Computed values

| Crystal | Symmetry | System | Method | Remark | Result |
|---|---|---|---|---|---|
| interstitial La in phosphosilicate glass, one P to every eight Si | - | for q = +1, averaged over cells with only the lowest-energy site of each counted | r2SCAN | the glass is a bond-switching model | QTAIM charge of La 2.24 e; total magnetic moment 0 μ_B |
| methylated a-SiO$_{2}$ (SiOCH model) with 2.8 Si-CH$_{3}$ and 1.4 OH per nm² | - | reaction O-H* + Ru(EtCp)2 → O-Ru(EtCp)* + EtCpH (Ru(EtCp)2 = bis(ethylcyclopentadienyl)ruthenium) at a full inhibitor layer of butyltrihydroxysilane (bound by Si(nBu)(OH)3 → SiC4H11O3* + H*; 2.8 per nm²), less one molecule per cell,, 10 Pa gas pressure, 1.45 nm² cell | transition-state theory on optB88-vdW//r²SCAN+rVV10 | not checked against measurements; one patch of a glass that a learned potential made; the slab may have a lower form; with estimated vibrations | log10 k$_{fwd}$ (k$_{fwd}$ in s⁻¹, adsorbed reactant) at 250 °C -12.0 |
| (110)-oriented rutile SnO$_{2}$ whose fluorinated surface holds 4.7 terminal and 4.7 bridging F ligands per square nanometre | - | etch step *SnF + *O + HF(g) + H2O(g) → *SnF-F + *O-H + H2O(g) (HF splitting its H-F bond over SnF and O, with H2O as the proton's relay), surface unit cell of 1.29 nm² | rev-vdW-DF2//r²SCAN+rVV10 | not checked against measurements; other bonds change too; sensitive to the slab's thickness | energy of the separated products relative to the separated reactants, at the most favourable site found 1.18 eV |
| bare Cu(111) versus amorphous SiO2 with 4.1 OH per nm² | - | initial uptake of bis(cyclopentadienyl)dimethylhafnium after the inhibitor trimethoxy(propyl)silane (100 Pa; a layer with a one-molecule gap in each cell wherever it stays), precursor at 10 Pa | transition-state theory on r²SCAN+rVV10 (no better than guessing on published processes) | this method missed its lab check on sticking probabilities; first steps on ideal surfaces, not a film's selectivity; one patch of a glass that a learned potential made; the limits are for a further step that takes 1 s or no time; the slab has a lower form; this approach missed its lab check on selectivity; uptake on Cu(111) may be too high | lower bound on the orders of magnitude by which uptake is faster on Cu(111) than on SiO$_{2}$ at 150 °C -7.4; lower bound on the orders of magnitude by which uptake is faster on Cu(111) than on SiO$_{2}$ at 250 °C -8.4; lower bound on the orders of magnitude by which uptake is faster on Cu(111) than on SiO$_{2}$ at 350 °C -7.6; upper bound on log10 of the uptake-rate ratio, Cu(111) to SiO$_{2}$, at 150 °C -2.7; upper bound on log10 of the uptake-rate ratio, Cu(111) to SiO$_{2}$, at 250 °C -3.2; upper bound on log10 of the uptake-rate ratio, Cu(111) to SiO$_{2}$, at 350 °C -3.3 |
| diamond cubic Si | Fd-3m | Au on Si's site next to In on Si's site, net spin 1 μB at charge -1 and 0 μB at charge -2 | HSE06 | such barriers missed their lab check, and real ones can be far lower | height of the crossing point above the initial-state minimum in the configuration coordinate diagram, electron capture at q = -1 0.01 eV; electron capture barrier from Marcus theory (initial charge state -1) 0.01 eV; hole capture barrier from Marcus theory (initial charge state -2) 1.77 eV |
| gas-phase reaction MoOCl4 + SiH(OSiH3)3 → MoH(OSi(OSiH3)3)Cl4 | - | second reactant: a molecular model of a hydride; surface modeled: silica | ωB97X-V | a species has a lower, rearranged form | net atomic charge of Mo in the product from Hirshfeld population analysis 0.74 e; Hirshfeld partial charge on Si at the reaction center of the product 0.63 e |
| cleavage of the AlF–H bond in gas-phase AlHF | - | - | PBE0-D3(BJ)//ωB97X-D3(BJ) | not checked against measurements | D_0 1.44 eV |
| perovskite SrTiO3 with 1 Mg for Ti and 1 O vacancy in 4 formula units | - | lowest arrangement found, stress-free, space group Pm, pseudocubic axes a ≤ b ≤ c, single domain at 0 K and fixed strain | PBEsol | the same calculation in r2SCAN+rVV10 missed its lab check; a very soft mode makes the permittivity uncertain along one axis; the cell is polar, so this may be a frozen ferroelectric's response; omits the quantum motion that keeps real SrTiO3 non-polar | smallest principal value of the zero-frequency dielectric tensor 74.4; second-largest principal static dielectric constant 122; ε$_{static}$ (largest eigenvalue) 228 |
| slab model of the monoclinic Hf$_{0.5}$Zr$_{0.5}$O$_{2}$ (011) surface (P21/c, free-standing, 8 cation layers) | - | alternating Hf and Zr planes, 2×1 supercell, clean surfaces | LDA on r²SCAN+rVV10 geometries | not checked against measurements | γ$_{surf}$ (mean of both faces) 1.76 J/m²; relative energy ΔE referenced to monoclinic P21/c bulk 515.3 meV per cation; unsigned vacuum potential jump ΔV$_{vac}$ between opposite faces 0.00 eV |
| 2H-MoS$_{2}$ | - | As$_\text{i}$ defect | HSE06 | a lower state may be missing; a further charge may be stable; this method missed its lab check | lowest stable charge state -1 e |
| In3S4 | Fd-3m | r2SCAN structure | HSE06 | - | average Fermi velocity 6.62 ×10⁵ m/s |
| decomposition CH$_{3}$CH$_{2}$CH* → CH$_{3}$CH$_{2}$C* + H* over Ni-terminated δ-Ni$_{2}$Si(100), indexed with b < a < c | - | - | optB88-vdW//rev-vdW-DF2 | the same calculation in rev-vdW-DF2 missed its lab check | forward activation barrier from the adsorbed reactant 0.80 eV |
| HF-induced splitting of YF$_{2}$(H$_{2}$O)-OY(OH)$_{2}$(H$_{2}$O) (Y$_{2}$O$_{3}$ model cluster) at its Y–O bond with H$_{3}$O⁺ as co-reactant under aqueous conditions | - | extra explicit H2O: 3, etchant: 1 mol/L, preassociated, pathway: metal binds incoming ligand first | r²SCAN-D4/SMD//B3LYP-D4 | this method missed its lab check; includes the metal's uptake of water; the metal may hold too few waters; forms with a further bridge, which can be much lower, were left out | complexation free energy at 25 °C (reactant complex minus separated reactants) -160.7 kJ mol⁻¹; Gibbs free energy change at 25 °C from the separated reactants to transition state 1 (Y-F bond-forming step) -148.7 kJ mol⁻¹; Gibbs free energy of the intermediate (bond intact, new non-water ligand on the metal) relative to the separated reactants at 25 °C -198.4 kJ mol⁻¹; free energy of the second transition state (Y–O bond breaking) relative to the isolated reactants at 25 °C -164.0 kJ mol⁻¹; Gibbs free energy of the product complex relative to the separated reactants at 25 °C -170.1 kJ mol⁻¹ |
| amorphous In-Ga-O with In:Ga = 1:1 | - | O atom (bonded to 3 In and 1 Ga; 3.03 Å from the defect) at interstitial H (charge -1; as H on metal; nearest metals In at 1.9 Å, In at 2.3 Å, In at 2.7 Å, In at 3.2 Å and Ga at 3.4 Å) | HSE06 on r²SCAN geometries | such values missed their lab check; a learned potential made the glass; usually not the lowest form at this charge | ¹⁷O C_Q 2.34 MHz |
| intermediate of the gas-phase ligand exchange Ti(CH3CH(CH3)O)4 + AlH3 → TiH(CH3CH(CH3)O)3 + AlH2(CH3CH(CH3)O) | - | singlet state, after bond formation but before bond cleavage | ωB97M-V//ωB97X-D3(BJ) | not checked against measurements | enthalpy change from the free reactants at 298 K -144.0 kJ mol⁻¹ |
| SiH2(NMe2)2 adsorbed on amorphous Al2O3 with 7.2 OH per nm² | - | molecularly adsorbed at 0.90 per nm² | r²SCAN+rVV10 | one small patch, and a learned potential made the glass; the surface is metastable, as it has a lower form | shortest bond length between an N atom of the adsorbate and an Al atom of the surface 2.08 angstrom; largest change in Si-N bond length on adsorption 0.099 angstrom; largest change in C-N bond length on adsorption 0.045 angstrom; largest change in Si-H bond length on adsorption -0.021 angstrom |
| amorphous InGaZnO4 of low density (5.24 g/cm³) | - | Ga atom (bonded to 4 O at 1.82 to 1.89 Å), defect-free, quenched sample 5 | LAK on r²SCAN geometries | such values missed their lab check; a learned potential made the glass | nuclear quadrupole coupling constant C_Q of ⁷¹Ga 10.8 MHz |
| the reaction cyclo[C(CC)CCCCHCH]* → CCHCHC(CC)CC* on Ru(10-11) | - | - | rev-vdW-DF2 | not checked against measurements | surface reaction energy ΔE, each adsorbate in its own cell -0.80 eV |
| gas-phase dissociation BCl2(OiPr) → BCl2 + OiPr | - | - | ωB97M-V//ωB97X-D3(BJ) | not checked against measurements | D_0 5.96 eV |
| gas-phase dissociative ionization e⁻ + SiF(OMe) → SiF⁺ + OCH3 + 2 e⁻ | - | - | r²SCAN-D4//ωB97X-D3(BJ) | not checked against measurements | thermochemical reaction threshold ΔE(0 K) 12.30 eV |
| silicon-doped tetragonal-phase ZrO$_{2}$ (P42/nmc), doping level 6.25% of cation sites | - | lattice-matched to the polar phase's (001) plane under 0% biaxial strain, own minimum-energy orientation, cation disorder from a single Zr$_{30}$Si$_{2}$O$_{64}$ SQS | LDA | not checked against measurements; the tetragonal cell is distorted, and is tetragonal only on average | shortest lattice parameter of the pseudocubic cell 5.004 angstrom; intermediate pseudocubic lattice constant 5.006 angstrom; max(a$_{pc}$, b$_{pc}$, c$_{pc}$) 5.237 angstrom |
| gas-phase reaction BH2Br → BBr + H2 | - | - | transition-state theory on ωB97M(2)//PBE0-D3(BJ) with Lindemann falloff | the same calculation in ωB97M-V missed its lab check on main-group rates | log10 of the first-order rate constant in s⁻¹ at 300 °C under 100 Pa of N$_{2}$ -23.7 |
| amorphous 1:2:1 indium-gallium-zinc oxide | - | In atom (neighbours O at 2.10, 2.10, 2.15, 2.29 and 2.52 Å; nearest metal Ga at 2.90 Å; 4.45 Å from the defect) at an O vacancy holding one H (charge 0; as H on metal; the missing O was bonded to 1 In, 1 Ga and 1 Zn; nearest metals In at 2.0 Å, Zn at 2.1 Å, Ga at 2.5 Å, Ga at 3.2 Å and Zn at 3.5 Å) | LAK on r²SCAN geometries | a learned potential made the glass; this form is never the stable one in HSE06 | s contribution to the local spin moment in the PAW sphere 0.043 electrons; n$_{p}$↑ − n$_{p}$↓ within the atomic PAW sphere 0.050 electrons; l = 2 spin population in the atom's PAW augmentation sphere 0.012 electrons |
| H2O adsorbed on bare MgO(100) | - | coverage 0.71 per nm², intact | RPA+rSE@PBEsol//r²SCAN+rVV10 | - | E$_{ad}$ (negative values indicate attraction to the surface) -0.59 eV |
| Ta | Im-3m | self-supporting film (orientation (110), thickness 3.98 nm), 17 monolayers, 300 K, transport along [1-1-1] | PBEsol + non-self-consistent spin-orbit coupling on rescaled r²SCAN geometries | not checked against measurements | ballistic conductance per unit width for a Fermi level shift of -0.2 eV 80.5 G₀/nm; ballistic conductance per unit width for a Fermi level shift of -0.1 eV 76.9 G₀/nm; ballistic conductance per unit width for a Fermi level shift of +0.1 eV 67.8 G₀/nm; ballistic conductance per unit width for a Fermi level shift of +0.2 eV 64.5 G₀/nm |
| borophosphosilicate glass (BPSG) with 3 B and 2 P atoms per 14 Si atoms (Si$_{28}$B$_{6}$P$_{4}$O$_{75}$ cell) | - | one CO molecule, site of lowest insertion energy in one supercell, nearest atom of the unperturbed glass 2.84 Å from its center, tightest contact O–O 2.89 Å, thermal motion neglected | r²SCAN+rVV10 | the glass is a bond-switching model | harmonic wavenumber ν̃ of the highest-frequency guest mode in a rigid glass matrix 2190 cm^-1; rigid-host harmonic frequency ω of guest mode 2 (in descending order of frequency) 170 cm^-1; 3rd highest harmonic frequency of the guest (host atoms fixed) 140 cm^-1; 4th highest harmonic vibrational wavenumber of the guest in the rigid glass 120 cm^-1; 5th highest harmonic vibrational wavenumber of the guest in the rigid glass 80 cm^-1; 6th highest harmonic vibrational wavenumber of the guest in the rigid glass 40 cm^-1 |
| bare Cu(111) | - | reaction Ru(tmm)(CO)3 → Ru(tmm)(CO)2* + CO* (Ru(tmm)(CO)3 = tricarbonyl(trimethylenemethane)ruthenium) at a full inhibitor layer of ethanethiol (bound by EtSH → C2H5S* + ½ H2; 6.1 per nm²), less one molecule per cell,, 1.48 nm² cell, gas at 10 Pa | transition-state theory on rev-vdW-DF2//r²SCAN+rVV10 | not checked against measurements; a surface atom is drawn up, over an unknown barrier; from a constrained structure, not a true saddle; the product can fall back, so it assumes a further step that takes 1 s; with estimated vibrations | log10 of the net rate per site in s⁻¹ at 150 °C, ignoring competing reactions -25.5; log10 of the net rate per site in s⁻¹ at 250 °C, ignoring competing reactions -23.2; log10 of the net rate per site in s⁻¹ at 350 °C, ignoring competing reactions -21.5 |
| In substituting for Al near the a-Al$_{2}$O$_{3}$/a-InGaZn$_{4}$O$_{7}$ interface | - | at a depth of 5.3 Å in amorphous Al$_{2}$O$_{3}$ from interface 1, 4-fold coordinated by O | HISS | one site in one model; shallow levels aren't counted | charge state stable throughout the band gap of amorphous InGaZn$_{4}$O$_{7}$ 0.00 e |
| [Ni(C$_{2}$HO$_{4}$)(H$_{2}$O)$_{5}$]+ in water | - | octahedral, triplet, ligand bound by 1 carboxyl O, protonated at carboxyl O; ligand, in any protonation state: oxalate | B3LYP-D4/C-PCM with no outer waters | - | max. harmonic vib. freq. 3824 cm^-1 |
| hydrogenated a-Si containing 10 atomic percent hydrogen (represented by H$_{12}$Si$_{108}$) | - | reaction Si-Si + H2 → Si-H + H-Si of one molecule with one Si-Si bond, at one 2.37 Å bond selected for its low-energy transition state, attacked Si coordinated to 4 Si, leaving Si to 4 Si at 84°, 121° and 131° to that bond | PBE0-D3(BJ) on r²SCAN+rVV10 geometries | a learned potential made the glass | computed E$_{g}$ (Γ point, unreacted cell without the molecule) 2.23 eV; computed supercell band gap at Γ with the unreacted molecule nearby 2.22 eV; computed Γ–Γ gap of the periodic cell in the product configuration 2.31 eV |
| La-doped monoclinic Hf$_{0.75}$Zr$_{0.25}$O$_{2}$ (P21/c) with La on 6.25% of cation sites and charge-compensating vacancies on 1.56% of O sites | - | zero stress, one Hf$_{23}$Zr$_{7}$La$_{2}$O$_{63}$ special quasirandom structure (SQS) | r²SCAN+rVV10 | - | average low-frequency dielectric constant at constant strain 18.6; minimum principal value of the static relative permittivity tensor at fixed strain 15.5; intermediate principal value of the clamped static dielectric tensor 19.6; highest principal static relative permittivity at constant strain 20.7 |
| SiO$_{2}$ on 4H-SiC(0001) and (000-1) (model 2) | - | C dangling bond (backed by three Si) (charge -1; 0.8 Å into the 4H-SiC from the interface at the C face (000-1) of 4H-SiC; nearest its centre are C at 0.0 Å, Si at 1.8 Å and Si at 1.8 Å) in a stack | PBEsol on HSE06 geometries | atoms' shifts narrowly missed their lab check; one small model of the interface | defect-induced C 1s XPS binding energy shift in the initial-state approximation, averaged over the 4 atoms forming the higher-valued of 2 sets located 3.1 Å from the center of the defect -0.55 eV; defect-induced O 1s BE shift without final-state effects (mean of 2 atoms 3.2 Å from the defect center) -0.53 eV |